{"compound": "monoclinic ruthenium gallium phosphide Ru2GaP", "space_group": "P21", "method": "r2SCAN meta-GGA", "theoretical density [g/cm^3]": 9.18, "E_coh [eV atom⁻¹]": 5.16, "total density of states (TDOS) at E_F [per eV per atom]": 0.083}
{"compound": "rhombohedral AcO3Sb", "space_group": "R3c", "method": "r2SCAN meta-GGA", "bulk modulus B [GPa]": 24}